Simulation summary

CoSi2 (cobalt disilicide) in Fm-3m, C1 (fluorite) structure, fully relaxed tensile deformation in the [211] direction / PBEsol (remark: the same calculation in r2SCAN missed its lab check; in r2SCAN an instability sets in before the peak) / ideal tensile strength (first maximum of the true stress) 30.3 GPa
SiC (carborundum) in P6_3mc, 6H, uniaxial tensile stress along [10-10] / RPBE (remark: the same calculation in r2SCAN missed its lab check) / ideal tensile strength (first maximum of the true stress) 46.9 GPa
Ge (germanium) in Fd-3m, ordered alloy formed by replacing 1 out of every 16 Ge atoms with As, neutral Ge15As supercell, space group F-43m, uniaxial tension along [111], all other stress components relaxed / HSE06 on r2SCAN geometries (remark: not checked against measurements; a rough estimate, from a coarse k-mesh; earlier instabilities weren't tested) / tensile σ_ideal (estimated at r2SCAN ε_peak) 12.9 GPa
SnO2 (stannic oxide) in P4_2/mnm, rutile-type structure, uniaxial tension along [100], other stresses relaxed / HSE06 on r2SCAN geometries (remark: the same calculation in r2SCAN missed its lab check; in r2SCAN an instability sets in before the peak) / tensile σ_ideal (estimated at r2SCAN ε_peak) 27.1 GPa
GeTe (germanium monotelluride) in R3m, polar rhombohedral structure, uniaxial tension along [2-1-10], other stresses relaxed / PBEsol (remark: the same calculation in r2SCAN missed its lab check; in r2SCAN an instability sets in before the peak) / ideal tensile strength (first maximum of the true stress) 8.73 GPa
C in an interstitial site at the Σ5 (210)[001] symmetric tilt grain boundary of fcc Cu, GB coverage: 1 C/(0.14 nm²), loading: tension along the GB normal, T: 0 K, lateral lattice: fixed, bicrystal: 30 sites, min. width: 3.6 Å, GB spacing: 12 Å / RPBE (remark: not checked against measurements; usually a few % past an instability) / ideal tensile strength (maximum normal stress) 13.3 GPa